DFT results

Task: estimate the r2SCAN with HSE06 band edges result for a ScZn contact to 3C-SiC(110) (remark: this method failed its lab check).
Answer: electron barrier height 0.64 eV and hole barrier height 1.59 eV

Q: What does r2SCAN+rVV10 with HSE06 band edges give for a rhombohedral PtTe(0001)/monoclinic Ta₂O₅(110) stack (remark: this method failed a lab check: a barrier's change between two metals on one substrate)?
A: The electron barrier height is 2.56 eV and the hole barrier height is 2.13 eV.

Task: estimate the r2SCAN with HSE06 band edges result for Sc5Si3 on Si(001), with segregated In (remark: this method failed its lab check).
Answer: electron barrier height 0.17 eV and hole barrier height 0.95 eV

Q: What does r2SCAN+rVV10 with HSE06 band edges give for a cubic DyH₂(111)/cubic SrO(100) stack (remark: this method failed a lab check: a barrier's change between two metals on one substrate; 4f levels left out)?
A: The electron barrier height is 1.28 eV and the hole barrier height is 3.50 eV.

Task: estimate the r2SCAN+rVV10 with HSE06 band edges result for I4/mmm TaNi2(112) on P-4m2 HgCdTe2(001) [zincblende (100)] (remark: this method failed a lab check: a barrier's change between two metals on one substrate).
Answer: electron barrier height -0.39 eV and hole barrier height 0.82 eV

Q: What does r2SCAN+rVV10 with HSE06 band edges give for a hexagonal TaSi₂(0001)/rhombohedral ZnPtF₆(011̄2) stack (remark: this method failed a lab check: a barrier's change between two metals on one substrate)?
A: The electron barrier height is 0.98 eV and the hole barrier height is 3.28 eV.

Task: estimate the r2SCAN+rVV10 with HSE06 band edges result for P6/mmm YSi2(10-11) on R3m MoS2(0001) (remark: this method failed a lab check: a barrier's change between two metals on one substrate).
Answer: electron barrier height 0.34 eV and hole barrier height 1.08 eV

Q: What does r2SCAN+rVV10 with HSE06 band edges give for an orthorhombic ScGe(010)/cubic AlAs(110) stack (remark: this method failed a lab check: a barrier's change between two metals on one substrate)?
A: The electron barrier height is 0.96 eV and the hole barrier height is 1.02 eV.

Q: What does r2SCAN+rVV10 with HSE06 band edges give for a tetragonal MnGa(001)/orthorhombic Sb₂Se₃(100) stack (remark: this method failed a lab check: a barrier's change between two metals on one substrate)?
A: The electron barrier height is 0.60 eV and the hole barrier height is 0.74 eV.

Task: estimate the r2SCAN with HSE06 band edges result for a PtGa₂ contact to CdS(101̄0) (remark: this method failed a lab check: a barrier's change between two contacts on one III–V crystal; this method failed a lab check: a barrier's change between two nitrides or other such compounds on Si or Ge).
Answer: electron barrier height 0.39 eV and hole barrier height 1.77 eV

Task: estimate the r2SCAN with HSE06 band edges result for a LuSi contact to β-Ga₂O₃(001) (remark: this method failed its lab check).
Answer: electron barrier height -0.14 eV and hole barrier height 4.33 eV

Task: estimate the r2SCAN with HSE06 band edges result for a NiAl contact to c-BN(110) (remark: this method failed its lab check).
Answer: electron barrier height 2.78 eV and hole barrier height 3.01 eV

Task: estimate the r2SCAN+rVV10 with HSE06 band edges result for an α-Ti₃AlC₂(0001)/cubic RbMnF₃(111) stack (remark: this method failed a lab check: a barrier's change between two metals on one substrate).
Answer: electron barrier height 2.40 eV and hole barrier height 3.09 eV

Task: estimate the r2SCAN+rVV10 with HSE06 band edges result for an AlB2-type YSi₂(101̄0)/orthorhombic MgB₇(010) stack (remark: this method failed a lab check: a barrier's change between two metals on one substrate).
Answer: electron barrier height 1.07 eV and hole barrier height 1.08 eV

Task: estimate the r2SCAN+rVV10 with HSE06 band edges result for an orthorhombic YGe(001)/monoclinic La₂Si₂O₇(001) stack (remark: this method failed a lab check: a barrier's change between two metals on one substrate).
Answer: electron barrier height 2.32 eV and hole barrier height 4.63 eV

Q: What does r2SCAN with HSE06 band edges give for a GdSi₂ contact to AlN(0001) (remark: this method failed its lab check; 4f levels left out)?
A: The electron barrier height is 2.12 eV and the hole barrier height is 3.49 eV.